DFT results

monoclinic PbNiLi2O4 (P2/m) | DFT (r2SCAN) | ⟨d⟩ from the Li site to its 6 NNs: 2.213 Å